Simulation summary

orthorhombic TaZr2Ge6 (C222) by MACE-MPA-0 (machine-learned potential) (remark: without LO-TO splitting) → top zone-centre optical mode 244 1/cm
monoclinic SnNbS2Se2 (C2/m) by rVV10 (remark: without LO-TO splitting) → top zone-centre optical mode 297 1/cm
Pb2MgSn2S5 (R-3m) by PET-OMAD-S (machine-learned potential) (remark: without LO-TO splitting) → top zone-centre optical mode 281 1/cm
orthorhombic Au3PSe4 (Pmn2_1) by GGA-PBEsol (remark: without LO-TO splitting) → top zone-centre optical mode 355 1/cm